Simulation summary

Calculations on rhombohedral GaAlB3N5 in R3m with HSE06 (remark: without LO-TO splitting) yield a top zone-centre optical mode of 1258 cm⁻¹.

Calculations on BaIBr in Pnma with r²SCAN (remark: without LO-TO splitting) yield a top zone-centre optical mode of 122 cm⁻¹.

Calculations on TiWCoCu in Pmmm (+2% uniaxial strain along [001], other dimensions held) with MACE-MPA-0 (machine-learned potential) (remark: without LO-TO splitting) yield a top zone-centre optical mode of 242 cm⁻¹.

Calculations on AlB2N3 in P63mc (-1.5% biaxial strain in the (0001) plane) with r²SCAN (remark: without LO-TO splitting) yield a top zone-centre optical mode of 1267 cm⁻¹.